According to transition-state theory on rev-vdW-DF2 on r2SCAN+rVV10 geometries, one NH3 molecule in amorphous SiOₓ with x = 1.75 (modelled as Si40O70) (remark: not checked against measurements; the glass is a bond-switching model; uncertain by an order of magnitude or more; a real film may be far more permeable; in some cells a lower path may be missing) has a common logarithm of the infinite-dilution permeability in mol m⁻¹ s⁻¹ Pa⁻¹ at T = 200 °C (median of 5 supercells) of -22.6, a common logarithm of the infinite-dilution permeability in mol m⁻¹ s⁻¹ Pa⁻¹ at T = 400 °C (median of 5 supercells) of -20.5 and a common logarithm of the infinite-dilution permeability in mol m⁻¹ s⁻¹ Pa⁻¹ at T = 900 °C (median of 5 supercells) of -18.3.
According to transition-state theory on r2SCAN+rVV10, one N2 molecule in amorphous-phase WO₃ (at the bottleneck of one simulation cell, centered 2.89 Å from the nearest atom of the unperturbed glass, shortest guest–host contact N···O 3.00 Å) (remark: not checked against measurements; a learned potential made the glass; its cells are open ones, with large voids; what the saddle joins is unconfirmed; a lower path may be missing; the top is approximate, as no saddle converged; uncertain by an order of magnitude or more; a real film may be far more permeable) has a log₁₀ gas permeability in mol·m/(m²·s·Pa), that cell, dilute limit, 25 °C of -11.5, a log₁₀ gas permeability in mol·m/(m²·s·Pa), that cell, dilute limit, 200 °C of -12.1 and a log₁₀ gas permeability in mol·m/(m²·s·Pa), that cell, dilute limit, 400 °C of -12.3.
According to transition-state theory on r2SCAN+rVV10, one Ar atom in amorphous Si₅₂N₅₆H₁₆ (a model of Si-rich SiN:H at 13 at.% H concentration) (at one cell's bottleneck, in a ring of 6 Si and 4 N atoms, centred 1.06 Å from the nearest atom of the undisturbed glass, closest contact Ar to H 2.13 Å) (remark: not checked against measurements; the glass is a bond-switching model; uncertain by an order of magnitude or more; a real film may be far more permeable) has a log₁₀ gas permeability in mol·m/(m²·s·Pa), that cell, dilute limit, 25 °C of -106.1, a log₁₀ gas permeability in mol·m/(m²·s·Pa), that cell, dilute limit, 200 °C of -72.2 and a log₁₀ gas permeability in mol·m/(m²·s·Pa), that cell, dilute limit, 400 °C of -55.0.
According to transition-state theory on r2SCAN on r2SCAN+rVV10 geometries, one Kr atom in amorphous-phase Al₂SiO₅ (remark: not checked against measurements; a learned potential made the glass; uncertain by an order of magnitude or more; a real film may be far more permeable; in some cells one of the path's saddles is unconfirmed, so the barrier may be too low) has a common logarithm of the infinite-dilution permeability in mol m⁻¹ s⁻¹ Pa⁻¹ at T = 25 °C (median of 5 supercells) of -81.1, a common logarithm of the infinite-dilution permeability in mol m⁻¹ s⁻¹ Pa⁻¹ at T = 200 °C (median of 5 supercells) of -56.5, a common logarithm of the infinite-dilution permeability in mol m⁻¹ s⁻¹ Pa⁻¹ at T = 400 °C (median of 5 supercells) of -44.1 and a common logarithm of the infinite-dilution permeability in mol m⁻¹ s⁻¹ Pa⁻¹ at T = 900 °C (median of 5 supercells) of -31.5.
According to transition-state theory on r2SCAN+rVV10, one triplet O2 molecule in amorphous MgSiO3 (at one cell's bottleneck, in a ring of 3 Mg, 2 Si and 5 O atoms, centred 1.54 Å from the nearest atom of the undisturbed glass, closest contact O to Mg 1.97 Å) (remark: not checked against measurements; a learned potential made the glass; bonds of the glass change; the search can miss sites where the gas takes an electron or reacts; the gas is partly an ion, which semilocal DFT favours; a lower path may be missing; uncertain by an order of magnitude or more; a real film may be far more permeable) has a log₁₀ gas permeability in mol·m/(m²·s·Pa), that cell, dilute limit, 25 °C of -67.2, a log₁₀ gas permeability in mol·m/(m²·s·Pa), that cell, dilute limit, 200 °C of -48.3, a log₁₀ gas permeability in mol·m/(m²·s·Pa), that cell, dilute limit, 400 °C of -38.7 and a log₁₀ gas permeability in mol·m/(m²·s·Pa), that cell, dilute limit, 900 °C of -28.9.
At the transition-state theory on r2SCAN on r2SCAN+rVV10 geometries level, one H2 molecule in amorphous-phase Y₂O₃ (remark: not checked against measurements; a learned potential made the glass; for the intact gas, which may also react with the glass; uncertain by an order of magnitude or more; a real film may be far more permeable; in some cells counted from a lower form of the glass, or a lower path may be missing) shows a common logarithm of the infinite-dilution permeability in mol m⁻¹ s⁻¹ Pa⁻¹ at T = 25 °C (median of 5 supercells) of -43.5, a common logarithm of the infinite-dilution permeability in mol m⁻¹ s⁻¹ Pa⁻¹ at T = 200 °C (median of 5 supercells) of -32.5 and a common logarithm of the infinite-dilution permeability in mol m⁻¹ s⁻¹ Pa⁻¹ at T = 400 °C (median of 5 supercells) of -27.0.
At the transition-state theory on r2SCAN+rVV10 level, one NO molecule in amorphous SiO2 with one OH group to six Si (modelled as Si36O75H6) (at one cell's bottleneck, centred 1.18 Å from the nearest atom of the undisturbed glass, closest contact O to H 2.03 Å) (remark: not checked against measurements; the glass is a bond-switching model; the search can miss sites where the gas takes an electron or reacts; what the saddle joins is unconfirmed; the top is approximate, as no saddle converged; uncertain by an order of magnitude or more; a real film may be far more permeable) shows a log₁₀ gas permeability in mol·m/(m²·s·Pa), that cell, dilute limit, 25 °C of -24.0, a log₁₀ gas permeability in mol·m/(m²·s·Pa), that cell, dilute limit, 200 °C of -20.8 and a log₁₀ gas permeability in mol·m/(m²·s·Pa), that cell, dilute limit, 400 °C of -19.0.
At the transition-state theory on r2SCAN+rVV10 level, one NO molecule in organosilicate glass (SiCOH) with one methyl group to each Si (modelled as Si22C22O33H66) (at one cell's bottleneck, centred 1.57 Å from the nearest atom of the undisturbed glass, closest contact N to H 2.27 Å) (remark: not checked against measurements; the glass is a bond-switching model; the search can miss sites where the gas takes an electron or reacts; what the saddle joins is unconfirmed; the top is approximate, as no saddle converged; uncertain by an order of magnitude or more; a real film may be far more permeable) shows a log₁₀ gas permeability in mol·m/(m²·s·Pa), that cell, dilute limit, 25 °C of -20.5, a log₁₀ gas permeability in mol·m/(m²·s·Pa), that cell, dilute limit, 200 °C of -18.4 and a log₁₀ gas permeability in mol·m/(m²·s·Pa), that cell, dilute limit, 400 °C of -17.3.
At the transition-state theory on r2SCAN+rVV10 level, one He atom in amorphous-phase SnO₂ (at one cell's bottleneck, in a ring of 4 Sn and 4 O atoms, centred 1.56 Å from the nearest atom of the undisturbed glass, closest contacts He to O 1.96 Å and He to O 1.98 Å) (remark: not checked against measurements; a learned potential made the glass; uncertain by an order of magnitude or more; a real film may be far more permeable) shows a log₁₀ gas permeability in mol·m/(m²·s·Pa), that cell, dilute limit, 25 °C of -44.8, a log₁₀ gas permeability in mol·m/(m²·s·Pa), that cell, dilute limit, 200 °C of -33.2 and a log₁₀ gas permeability in mol·m/(m²·s·Pa), that cell, dilute limit, 400 °C of -27.3.
According to transition-state theory on r2SCAN+rVV10, one H2O molecule in amorphous-phase Y₂Si₂O₇ (at one cell's bottleneck, in a ring of 3 Y, 3 Si and 6 O atoms, centred 1.95 Å from the nearest atom of the undisturbed glass, closest contact H to O 1.47 Å) (remark: not checked against measurements; a learned potential made the glass; may hold only below about 10^-6 Pa; for the intact gas, which may also react with the glass; a lower path may be missing; uncertain by an order of magnitude or more; a real film may be far more permeable) has a log₁₀ gas permeability in mol·m/(m²·s·Pa), that cell, dilute limit, 25 °C of -32.3.
At the transition-state theory on r2SCAN+rVV10 level, one H2O molecule in amorphous As2Se3 (at one cell's bottleneck, centred 2.18 Å from the nearest atom of the undisturbed glass, closest contact H to Se 2.22 Å) (remark: not checked against measurements; a learned potential made the glass; a lower path may be missing; uncertain by an order of magnitude or more; a real film may be far more permeable) shows a log₁₀ gas permeability in mol·m/(m²·s·Pa), that cell, dilute limit, 200 °C of -18.9 and a log₁₀ gas permeability in mol·m/(m²·s·Pa), that cell, dilute limit, 400 °C of -17.8.
According to transition-state theory on r2SCAN+rVV10, one triplet O2 molecule in amorphous ZrO2 (at one cell's bottleneck, in a ring of 5 Zr and 5 O atoms, centred 1.09 Å from the nearest atom of the undisturbed glass, closest contact O to O 2.15 Å) (remark: not checked against measurements; a learned potential made the glass; bonds of the glass change; the search can miss sites where the gas takes an electron or reacts; for the intact gas, which may also react with the glass; the gas is partly an ion, which semilocal DFT favours; some of the gas's spin passes to the glass; one of the path's saddles is unconfirmed, so the barrier may be too low; a lower path may be missing; uncertain by an order of magnitude or more; a real film may be far more permeable) has a log₁₀ gas permeability in mol·m/(m²·s·Pa), that cell, dilute limit, 25 °C of -102.4, a log₁₀ gas permeability in mol·m/(m²·s·Pa), that cell, dilute limit, 200 °C of -70.4 and a log₁₀ gas permeability in mol·m/(m²·s·Pa), that cell, dilute limit, 400 °C of -54.2.
According to transition-state theory on r2SCAN+rVV10, one Kr atom in hydrogenated amorphous silicon, with 10% H (modelled as H12Si108) (remark: not checked against measurements; a learned potential made the glass; uncertain by an order of magnitude or more; a real film may be far more permeable; in some cells a lower path may be missing) has a common logarithm of the infinite-dilution permeability in mol m⁻¹ s⁻¹ Pa⁻¹ at T = 25 °C (median of 5 supercells) of -97.8, a common logarithm of the infinite-dilution permeability in mol m⁻¹ s⁻¹ Pa⁻¹ at T = 200 °C (median of 5 supercells) of -67.0 and a common logarithm of the infinite-dilution permeability in mol m⁻¹ s⁻¹ Pa⁻¹ at T = 400 °C (median of 5 supercells) of -51.4.
At the transition-state theory on r2SCAN+rVV10 level, one N2 molecule in amorphous-phase GeO₂ (at one cell's bottleneck, in a ring of 8 Ge and 8 O atoms, centred 2.1 Å from the nearest atom of the undisturbed glass, closest contact N to O 2.56 Å) (remark: not checked against measurements; a learned potential made the glass; the top is approximate, as no saddle converged; uncertain by an order of magnitude or more; a real film may be far more permeable) shows a log₁₀ gas permeability in mol·m/(m²·s·Pa), that cell, dilute limit, 25 °C of -27.0, a log₁₀ gas permeability in mol·m/(m²·s·Pa), that cell, dilute limit, 200 °C of -22.6 and a log₁₀ gas permeability in mol·m/(m²·s·Pa), that cell, dilute limit, 400 °C of -20.3.
At the transition-state theory on r2SCAN+rVV10 level, one He atom in amorphous-phase Na₂Si₂O₅ (at one cell's bottleneck, in a ring of 2 Na, 4 Si and 6 O atoms, centred 1.56 Å from the nearest atom of the undisturbed glass, closest contact He to Na 2.22 Å) (remark: not checked against measurements; a learned potential made the glass; bonds of the glass change; uncertain by an order of magnitude or more; a real film may be far more permeable) shows a log₁₀ gas permeability in mol·m/(m²·s·Pa), that cell, dilute limit, 25 °C of -25.0, a log₁₀ gas permeability in mol·m/(m²·s·Pa), that cell, dilute limit, 200 °C of -20.7 and a log₁₀ gas permeability in mol·m/(m²·s·Pa), that cell, dilute limit, 400 °C of -18.5.
According to transition-state theory on r2SCAN+rVV10, one HCl molecule in amorphous-phase GeSe₂ (remark: not checked against measurements; a learned potential made the glass; may hold only below about 10^4 Pa; uncertain by an order of magnitude or more; a real film may be far more permeable; in some cells the gas only turns or shifts at the saddle, or the barrier is only a lower bound for its path, or a lower path may be missing, or the top is approximate, as no saddle converged, or one of the path's saddles is unconfirmed, so the barrier may be too low) has a common logarithm of the infinite-dilution permeability in mol m⁻¹ s⁻¹ Pa⁻¹ at T = 25 °C (median of 5 supercells) of -24.2.
According to transition-state theory on r2SCAN+rVV10, one triplet O2 molecule in amorphous CaMgSi2O6 (at one cell's bottleneck, in a ring of 2 Ca, 4 Si and 6 O atoms, centred 1.47 Å from the nearest atom of the undisturbed glass, closest contact O to O 2.34 Å) (remark: not checked against measurements; a learned potential made the glass; bonds of the glass change; the search can miss sites where the gas takes an electron or reacts; uncertain by an order of magnitude or more; a real film may be far more permeable) has a log₁₀ gas permeability in mol·m/(m²·s·Pa), that cell, dilute limit, 25 °C of -41.6, a log₁₀ gas permeability in mol·m/(m²·s·Pa), that cell, dilute limit, 200 °C of -31.9, a log₁₀ gas permeability in mol·m/(m²·s·Pa), that cell, dilute limit, 400 °C of -26.9 and a log₁₀ gas permeability in mol·m/(m²·s·Pa), that cell, dilute limit, 900 °C of -21.7.
At the transition-state theory on r2SCAN+rVV10 level, one H2O molecule in amorphous-phase GeS₂ (at the bottleneck of one simulation cell, centered 2.45 Å from the nearest atom of the unperturbed glass, shortest guest–host contact H···S 2.22 Å) (remark: not checked against measurements; a learned potential made the glass; uncertain by an order of magnitude or more; a real film may be far more permeable) shows a log₁₀ gas permeability in mol·m/(m²·s·Pa), that cell, dilute limit, 200 °C of -15.0 and a log₁₀ gas permeability in mol·m/(m²·s·Pa), that cell, dilute limit, 400 °C of -15.0.
According to transition-state theory on r2SCAN+rVV10, one Ne atom in amorphous-phase InGaZnO₄ (at one cell's bottleneck, in a ring of 2 Ga, 2 In, 1 Zn and 5 O atoms, centred 1.46 Å from the nearest atom of the undisturbed glass, closest contact Ne to O 2.22 Å) (remark: not checked against measurements; a learned potential made the glass; bonds of the glass change; the top is approximate, as no saddle converged; uncertain by an order of magnitude or more; a real film may be far more permeable) has a log₁₀ gas permeability in mol·m/(m²·s·Pa), that cell, dilute limit, 25 °C of -55.4, a log₁₀ gas permeability in mol·m/(m²·s·Pa), that cell, dilute limit, 200 °C of -40.1 and a log₁₀ gas permeability in mol·m/(m²·s·Pa), that cell, dilute limit, 400 °C of -32.4.
According to transition-state theory on rev-vdW-DF2 on r2SCAN+rVV10 geometries, one Kr atom in amorphous-phase La₂Si₂O₇ (remark: not checked against measurements; a learned potential made the glass; uncertain by an order of magnitude or more; a real film may be far more permeable; in some cells a lower path may be missing, or the top is approximate, as no saddle converged, or what the saddle joins is unconfirmed, or one of the path's saddles is unconfirmed, so the barrier may be too low, or the energy may include a settling of the glass, or the gas only turns or shifts at the saddle) has a common logarithm of the infinite-dilution permeability in mol m⁻¹ s⁻¹ Pa⁻¹ at T = 25 °C (median of 5 supercells) of -70.4, a common logarithm of the infinite-dilution permeability in mol m⁻¹ s⁻¹ Pa⁻¹ at T = 200 °C (median of 5 supercells) of -49.6, a common logarithm of the infinite-dilution permeability in mol m⁻¹ s⁻¹ Pa⁻¹ at T = 400 °C (median of 5 supercells) of -39.2 and a common logarithm of the infinite-dilution permeability in mol m⁻¹ s⁻¹ Pa⁻¹ at T = 900 °C (median of 5 supercells) of -28.6.